First-principles data

Task: estimate the HISS result for an O vacancy near the interface of HfO2/SiO2 on the Si(001) substrate (0.8 Å deep in a-SiO2 beyond interface no. 3 (second interface of SiO2 with HfO2), 2 Hf and 1 Si around the site) (remark: one site in one model; shallow levels aren't counted; the defect moves or rebonds away from this site).
Answer: stable charge state q for EF = EV (Si) 2 e and stable charge state with the Fermi level at the conduction band minimum of Si 0.00 e

Task: estimate the DFT-r2SCAN result for an extra hydrogen atom in an interstitial position near the (001) Si/SiO2 boundary (atomistic model 2) (1.2 Å into the Si from interface 1, bonded to 2 Si at charge +1, bonded to 1 O at charge -1) (remark: one site in one model; shallow levels aren't counted; the H stays a proton, with its electrons on the stack's own atoms).
Answer: stable charge state q for EF = EV (Si) 1 e and stable charge state with the Fermi level at the conduction band minimum of Si -1 e